Compound & Space group & Case & Theory & Remark & Result \\
\hline
hexagonal BN(0001) deposited on hexagonal CdSe(0001)B, coincidence cell 2 & - & - & r2SCAN+rVV10 with HSE06 band edges & - & barrier height for holes going from the film to the substrate -1.66 eV; barrier height for electrons going from the substrate to the film 2.40 eV \\
LiF(100) deposited on BaHfN2(001) & - & - & r2SCAN+rVV10 with HSE06 band edges & - & barrier height for holes going from the film to the substrate -5.71 eV; barrier height for electrons going from the substrate to the film 3.99 eV \\
MoSi2–ZnS(001) interface & - & - & r2SCAN with HSE06 band edges & this method failed a lab check: a barrier's change between two contacts on one III–V crystal; this method failed a lab check: a barrier's change between two nitrides or other such compounds on Si or Ge & Schottky barrier to the conduction band 1.41 eV; Schottky barrier to the valence band 1.94 eV \\
I41/a CaWO4(001) on Pm-3m LaAlO3(100) & - & - & r2SCAN+rVV10 with HSE06 band edges & - & barrier height for holes going from the film to the substrate -1.25 eV; barrier height for electrons going from the substrate to the film -0.533 eV \\
cubic TaN(100)/RbDyS2(10-14) & - & - & r2SCAN+rVV10 with HSE06 band edges & this method failed a lab check: a barrier's change between two metals on one substrate; 4f levels left out & Schottky barrier to the conduction band 0.645 eV; Schottky barrier to the valence band 2.50 eV \\
Zn on Ge(001) & - & - & r2SCAN with HSE06 band edges & - & Schottky barrier to the conduction band 0.654 eV; Schottky barrier to the valence band -0.00169 eV \\
In4Se3(010) deposited on As2S3(010) & - & - & r2SCAN+rVV10 with HSE06 band edges & - & barrier height for holes going from the film to the substrate 1.90 eV; barrier height for electrons going from the substrate to the film -0.185 eV \\
cubic TaN(100) grown on δ-NbN(100), coincidence cell 2 & - & - & r2SCAN+rVV10 & - & separation work 1.90 J/m²; shortest film–substrate distance 2.11 Å; contact potential difference 0.179 eV \\
AlInP2(100) [zincblende (110)] grown on Ga2Te5(121) & - & - & r2SCAN+rVV10 & - & separation work 0.596 J/m²; shortest film–substrate distance 2.29 Å; interfacial dipole -0.216 eV \\
P-6m2 WC(10-10) on Fd-3m C(100) & - & - & r2SCAN+rVV10 & - & shortest film–substrate distance 1.42 Å \\
Hf9HgSn2 & P4/mmm & partner: MgO(001) & r²SCAN & - & work of adhesion to MgO(001) (r2SCAN) 1.95 J/m² \\
ScAlN2(100) [wurtzite (11-20)] grown on AgCu2PS4(110) & - & - & r2SCAN+rVV10 & - & separation work 1.14 J/m²; shortest film–substrate distance 1.84 Å; interfacial dipole -1.59 eV \\
vertical SnS/SnSe heterostructure of monolayers & - & - & HSE06 with r2SCAN's spin-orbit shift & - & theoretical bandgap of the bottom layer 1.51 eV; theoretical bandgap of the top layer 2.13 eV \\
P63/mmc BN(0001) on R-3m CdCl2(0001) & - & - & r2SCAN+rVV10 & - & separation work 0.258 J/m²; shortest film–substrate distance 3.38 Å; interfacial dipole -0.0352 eV \\
Y3Ni2RuAl3 & P-62m & - & r²SCAN & - & volume 18.5 Å^3/atom \\
ZnGa2O4(110) deposited on ZnSe(110) & - & - & r2SCAN+rVV10 with HSE06 band edges & - & barrier height for holes going from the film to the substrate -2.51 eV; barrier height for electrons going from the substrate to the film -0.436 eV \\